Compound	Space group	System	Method	Result
InGaSe2	R3m	2D form, 3-layer slab	PBEsol+D3(BJ)	calculated energy band gap 0.63 eV
SnGe	F-43m	-	revPBE	density of states within about 0.4 eV of the Fermi energy 0.080 states/eV per atom